First-principles data

amorphous InGaZnO4, O atom (bonded to 1 In, 1 Ga and 2 Zn; 2.85 Å from the defect) at an O vacancy holding one H (charge -1; as H on metal; the missing O was bonded to 2 In, 1 Ga and 1 Zn; nearest metals Zn at 1.6 Å, Ga at 2.2 Å, In at 2.4 Å, Ga at 3.1 Å and In at 3.3 Å) by r2SCAN meta-GGA (remark: not checked against measurements; a learned potential made the glass; metals trap two of the electrons, and in HSE06 such forms are almost never as stable as charge +1; without the cell's charged background, about 0.2 eV higher per unit of positive charge; with the core hole its sign may differ) → O 1s binding energy shift in the initial-state approximation, relative to the O mean in the pristine film 0.15 eV, initial-state O 1s core-level shift (CLS) from the same atom's binding energy in the pristine structure 0.14 eV